* PbSn₅Te₆(010) surface in C2/m, slab thickness = 13.4 Å: r2SCAN meta-GGA E_vac − E_CBM 4.04 eV
* Ti₂MoPd in Fm3̄m: MS0 N(E) within ~0.4 eV of EF 0.512 states/eV per atom
* Ce2S3 in Pnma, (001) surface, 7.6 Å film: DFT (PBEsol) work function 3.66 eV [measured: Ce2S3 (phase not stated): work function 3.7 eV (1500 K, thermionic emission)]
* Sc₂Zr₂N₃ in C2/m: r2SCAN+SOC N(E) within ~0.2 eV of EF 0.360 states/eV per atom